bare Pd(111), B atom (in B2H5; bonded to 3 H and B, and to 2 Pd of the surface; one of 2 alike) of reacted B2H6 (split into B2H5 (on Pd) and H (on Pd)), coverage 0.95 per nm² by RPBE ΔSCF on r2SCAN+rVV10 geometries (remark: its lab check passed, but had no case like this; other products may be lower) → binding energy of the B 1s photoemission line (zero at the Fermi level, calibrated using one measured line) 189.09 eV